First-principles data

SevenNet-0 (machine-learned potential) run on In2NaKAs2 in #8, 1/1 SL finished: formation energy per atom = -0.4 eV per atom
r2SCAN+D3(BJ) run on NbS2H, sheet, two layers, turned 180°, S over Nb finished: CBM depth below vacuum = 4.4 eV